First-principles data

- trigonal YScCu2O4 (P-3m1), (11-20)-oriented surface, 5.0 Å thick film: DFT (r2SCAN) E_surf 1.16 J/m^2
- monoclinic ordered Sc0.4In0.4Ga0.2N (C2/m): HISS theoretical smallest direct gap 3.318 eV
- orthorhombic AgAlO2, (100)-oriented surface, 5.3 Å thick film: DFT (LDA) valence band maximum below the vacuum level 5.70 eV
- monoclinic Fe9PtPdNi (Pm), neutral iron vacancy (VFe) (next to 8 Fe, 2 Ni and 2 Pt), 24-atom host supercell: vdW-DF2 density of electronic states g(E) within roughly 0.4 eV on either side of the Fermi level 1.307 states/eV per atom, near-E_F spin polarization -16.51 %, total magnetization of the cell 44.85 μB, maximum site-projected spin moment 2.675 μB
- tetragonal ordered Ba0.5Ca0.5Te2 (P4/nbm): MS0 ΔE_f -1.25 eV per atom
- LaCoZn (P-62m), (10-10) surface, 6.1 Å film: optPBE-vdW work function Φ 2.94 eV
- orthorhombic Nb2CN (Cmc2_1), neutral niobium vacancy (VNb), 32-atom host supercell: HSE12 density of electronic states g(E) within roughly 0.4 eV on either side of the Fermi level 0.309 states/eV per atom
- hexagonal KSe (P-62m), neutral potassium interstitial (K_{i}), 36-atom host supercell: AK13 (remark: doubtful) total magnetization of the cell 1 μB
- trigonal GaTeSiAs (P3m1), isolated sheet, 3L: vdW-DF-C09 (remark: doubtful) theoretical VBM–CBM gap 0.48 eV
- tetragonal YBiO2I2 (P4mm), isolated sheet, 3L: HSEsol theoretical smallest direct gap 2.419 eV
- monoclinic In3NPAs (Cm), neutral arsenic interstitial (As_{i}), 36-atom host supercell: DFT (LDA) (remark: doubtful: the moment doesn't fit the electron count, so bands are partly filled on this k-mesh) total magnetization of the cell 0.886 μB, maximum site-projected spin moment 0.395 μB
- monoclinic Y2Sc2BBr5 (C2/m), neutral yttrium-on-scandium antisite defect (YSc), 30-atom host supercell: DFT (r2SCAN) maximum host-atom displacement 0.133 Å
- HfSnSe2Te2 (P-3m1), Bi substituting for Hf, 1 in 4: DFT (LDA) density of electronic states g(E) within roughly 0.4 eV on either side of the Fermi level 0.272 states/eV per atom
- rhombohedral TaNiSi (R-3m), (10-11)-oriented surface, 9.9 Å thick film: DFT (PBEsol) density of electronic states g(E) within roughly 0.2 eV on either side of the Fermi level 0.733 states/eV per atom
- SrPt4Ga2Al (R-3m), Ca substituting for Sr, 1 in 4: hybrid DFT (HSE06) (remark: doubtful: it includes the strain energy of another functional's geometry) substitutional energy -0.02 eV
- hexagonal FrMnBr3 (P6_3/mmc), neutral francium vacancy (VFr), 30-atom supercell, referenced to the pure elements: DFT (r2SCAN) (remark: not the ground state) formation enthalpy 4.41 eV
- CrAl3 (I4/mmm), W substituting for Cr, 1 in 8: hybrid DFT (HSE06) substitutional energy 0.15 eV
- orthorhombic RuC4O4 (Ibam), boron-for-carbon substitution (BC) (site 1 of 2), 1-in-16 replacement: hybrid DFT (HSE06) theoretical largest energy gap near the Fermi level 2.832 eV, theoretical ε(lowest unoccupied) − ε(highest occupied) 0.000 eV
- trigonal CoAs2O6 (P-31m), (10-11)-oriented surface, 6.1 Å thick film: EV93 (remark: not the ground state) electron affinity (EA) 4.93 eV
- CrMnIrSi (F-43m), (110) surface, 4.1 Å film: PBEsol+SOC net magnetic moment μ 1.91 Bohr magnetons per atom
- trigonal ordered Hf0.25Zr0.75Sb0.5P0.5 (P3m1): DFT (r2SCAN) C33 210.1 GPa, C44 113.7 GPa, polycrystalline Poisson's ratio ν (Hill average) 0.251, longitudinal wave speed c_L in a polycrystal 5.426 km/s, polycrystalline shear wave velocity 3.127 km/s, elastic Debye temperature θ_D 374.0 K
- Pt5PdTe12 (C2/m), neutral Pt vacancy (site 2 of 3), 36-atom cell: r²SCAN+D3(BJ) density of electronic states g(E) within roughly 0.4 eV on either side of the Fermi level 0.371 states/eV per atom
- monoclinic Y4GeBiSe2 (P2/m), neutral carbon interstitial defect (C_{i}), 32-atom host supercell: DFT (PBEsol) density of electronic states g(E) within roughly 0.4 eV on either side of the Fermi level 0.305 states/eV per atom
- tetragonal VPd2Ag (P4/mmm), (110)-oriented surface, 9.8 Å thick film: MACE-MPA-0 (machine-learned potential) E_surf 1.43 J/m^2